DFT results

Q: What does WC give for hexagonal diamond Sn [P63/mmc] (-0.5% biaxial strain in the (0001) plane)?
A: The near-Fermi-level density of states (DOS, window half-width ≈ 0.2 eV) is 0.041 states/eV per atom, the energy relative to the unstrained structure is 0.557 meV/atom and the average in-plane stress (tensile positive) is -0.509 GPa.